Calculated properties

MgZnO2 [Cm] (-2% uniaxial strain along [100]) was studied in DFT (PBEsol), where its volume per atom equals 11.8 Å³/atom.
Within DFT (PBE), AsPSb2 [R3m, No. 160] is found to have a volume per atom of 28.7 Å³/atom.
ordered Ge0.7Si0.3 [R3m, No. 160] (+3% [0001] uniaxial strain) was studied in PET-OMat-S (machine-learned potential), where its volume per atom equals 23.2 Å³/atom.
the La-Mn-Al compound LaMnAl4 [Pmma, No. 51] was studied in DFT (PBE), where its volume per atom equals 18.9 Å³/atom.
ordered ZnS0.5Se0.5 [P3m1, No. 156] ((0001) biaxial strain, ε = +1.6%) was studied in DFT (PBEsol), where its volume per atom equals 21.3 Å³/atom.
Within MACE-MPA-0 (machine-learned potential), hafnium iridium platinum boride (Hf2Ir3Pt3B2) [P4mm, No. 99] is found to have a volume per atom of 15.4 Å³/atom.
strontium zirconium niobium oxide (Sr2ZrNbO6) [P4/mmm, No. 123] (at a pressure of 1.5 GPa) was studied in DFT (PBE), where its volume per atom equals 13.8 Å³/atom.
the Y-Ga compound YGa3 [Pm-3m, No. 221] was studied in PET-OMAD-S (machine-learned potential), where its volume per atom equals 18.6 Å³/atom.